We ran optB88-vdW//rev-vdW-DF2 on PFO on Rh(111) (remark: the same calculation in rev-vdW-DF2 missed its lab check) and found that its formation energy relative to H$_{2}$O(g), PH$_{3}$(g), HF(g) and H$_{2}$(g) is -2.54 eV.
We ran r2SCAN+rVV10//rev-vdW-DF2 on CH3CHCHCH2 adsorbed on Ir(111) (remark: the same calculation in rev-vdW-DF2 missed its lab check) and found that its formation energy ΔE$_{f}$ with respect to gaseous CH$_{4}$ and H$_{2}$ is 2.19 eV.
We ran HSE06 on an O$_{2}$_i molecule in a-In-Ga-Zn-O at an In:Ga:Zn atomic ratio of 1:2:1 (at a site beside a void where it rests at charge 0 as a triplet O2 molecule, with O bonded to no metal, and O bonded to no metal, Fermi level at the conduction band minimum, against O2 gas) (remark: a learned potential made the glass; not checked against measurements, and a related check on crystals missed; without dispersion; one site in one model; includes a lasting rearrangement of the glass) and found that its ΔE$_{f}$ (charge -2) is -0.89 eV.
When cyclo[C(C)CCHCHCHCH] adsorbed on Mo(110) precovered with 10.7 O per nm² (1.12 nm² cell) is calculated with RPBE//rev-vdW-DF2 (remark: the same calculation in rev-vdW-DF2 missed its lab check on clean surfaces; the layer has a lower arrangement that the search missed), the formation energy ΔE$_{f}$ with respect to gaseous CH$_{4}$ and H$_{2}$ is 9.66 eV and the ΔΔE_ads vs. clean surface (positive = weaker binding) is 1.21 eV.